Task: estimate the r2SCAN+rVV10+SOC result for Rb₂KRhCl₆ in #164 (remark: doubtful).
Answer: electron effective mass 1.41 m_e